Within GGA-PBE, LiMn₂Te₄ [Fd-3m, No. 227] is found to have a density of states within about 0.4 eV of the Fermi level of 0.503 states/eV per atom, a spin polarisation near the Fermi level of 43.91 % and a largest spin moment on one atom of 3.545 μB.
Within GGA-PBEsol, NbGeO₄ [Pc, No. 7] (at the lattice parameters of NbZrO₄) is found to have a density of states within about 0.4 eV of the Fermi level of 0.273 states/eV per atom.
FeSe [Cmme, No. 67] was studied in rev-vdW-DF2, where its density of states within about 0.4 eV of the Fermi level equals 0.660 states/eV per atom and its largest spin moment on one atom equals 1.365 μB.
ZrMoCS [P-6m2] (+1% biaxial strain in the (0001) plane, other dimensions held) was studied in AM05, where its density of states within about 0.4 eV of the Fermi level equals 0.521 states/eV per atom.
Within rev-vdW-DF2, CaSn₂O₃ [P4/nmm, No. 129] (at the lattice parameters of PbSn₂O₃) is found to have a density of states within about 0.4 eV of the Fermi level of 0.176 states/eV per atom.
MnFe₃Ge₈ [C222, No. 21] (uniaxially strained by +2% along [010]) was studied in GGA-PBE, where its density of states within about 0.4 eV of the Fermi level equals 0.504 states/eV per atom, its spin polarisation near the Fermi level equals -18.87 % and its largest spin moment on one atom equals 1.285 μB.
Within PBE+D3(BJ), TaW2MoS8 [P3m1] (+3% uniaxial strain along [1-100]) is found to have a density of states within about 0.4 eV of the Fermi level of 0.174 states/eV per atom, an energy relative to the unstrained cell of 10.15 meV/atom and a uniaxial stress, positive in tension of 6.085 GPa.
Within GGA-PBEsol, Ti₄V₃MoN₄ [Pmm2, No. 25] (-1.5% biaxial strain parallel to (010)) is found to have a density of states within about 0.4 eV of the Fermi level of 0.638 states/eV per atom, an energy relative to the unstrained cell of 8.518 meV/atom and a mean in-plane stress, positive in tension of -8.106 GPa.
HfZrNbN₃ [P-3m1, No. 164] was studied in GGA-PBEsol, where its density of states within about 0.4 eV of the Fermi level equals 0.343 states/eV per atom.
Sn₆SiC₅ [Cm, No. 8] (under an applied pressure of 4 GPa) was studied in r²SCAN, where its density of states within about 0.4 eV of the Fermi level equals 0.248 states/eV per atom.
Within optB88-vdW, ZrTiVN₃ [P-3m1, No. 164] (P-3m1-ordered, unlike-pair fraction 33%) is found to have a density of states within about 0.4 eV of the Fermi level of 0.575 states/eV per atom.
Within r²SCAN, L10 MnNi [P4/mmm, No. 123] (under an applied pressure of 12 GPa) (remark: doubtful: the run may have ended in a false, metastable or unconverged electronic or spin state) is found to have a density of states within about 0.4 eV of the Fermi level of 0.605 states/eV per atom and a largest spin moment on one atom of 3.527 μB.
Co₂Ge [Pnma, No. 62] was studied in GGA-PBEsol, where its density of states within about 0.4 eV of the Fermi level equals 1.037 states/eV per atom, its spin polarisation near the Fermi level equals -21.37 % and its largest spin moment on one atom equals 0.595 μB.
ordered VW₀.₅Mo₀.₅Se₄ [P-6m2, No. 187] was studied in GGA-PBE, where its density of states within about 0.4 eV of the Fermi level equals 0.249 states/eV per atom, its spin polarisation near the Fermi level equals -21.70 % and its largest spin moment on one atom equals 1.223 μB.
Within rev-vdW-DF2, FeZnTe₂ [P-4m2, No. 115] (uniaxially strained by +2.4% along [110]) (remark: doubtful) is found to have a density of states within about 0.4 eV of the Fermi level of 0.805 states/eV per atom.
Hf₃NbO₈ [Amm2, No. 38] was studied in GGA-PBE (remark: doubtful: the average over energy may be far from the value at the Fermi level itself, and can even change the other way), where its density of states within about 0.4 eV of the Fermi level equals 0.309 states/eV per atom.